Computed values

| Formula | Case | Method | Remark | Result |
|---|---|---|---|---|
| transition state in the aqueous oxidation of the Ge-H bond of GeH(SiH3)2-H (a cluster model of SiGe) by H2O2 with HF | 3 further explicit waters, etchant at 1 mol/L, its parts already together, one-step oxidation; at this point: Ge-O forms, H-O forms, Ge-H breaks, O-O breaks and H transfer | ωB97M-V/SMD//B3LYP-D4 | probably too high, as this functional overestimates saddles with a long O-O bond | WBI(Ge–H_leaving) 0.65; central Ge atomic charge (IAO) 0.11 e; IAO-derived partial atomic charge on the H being displaced 0.03 e; Wiberg bond order (WBO) of the forming germanium–oxygen bond 0.12 |
| the transition state in the aqueous cleavage of the Ge-H bond of GeH2(GeH3)-H (a cluster model of germanium) by HF2⁻ with NH4⁺ | 3 further explicit waters, etchant at 1 mol/L, its parts already together, direct path with no adduct; at this point: Ge-F forms, Ge-H breaks and H transfer | ωB97M-V/SMD//B3LYP-D4 | - | WBI(Ge–H_leaving) 0.42; central Ge atomic charge (IAO) 0.54 e; IAO-derived partial atomic charge on the H being displaced -0.23 e; Wiberg bond order (WBO) of the forming germanium–fluorine bond 0.31 |